Computed values

[vdW-DF-cx] FeIr4Al3 in No. 123, neutral vacant Fe site, 32-atom cell: density of states within about 0.4 eV of the Fermi level = 0.319 states/eV per atom, spin polarisation near the Fermi level = -18.18 %, net spin moment of the cell = 12.54 μB, largest spin moment on one atom = 3.125 μB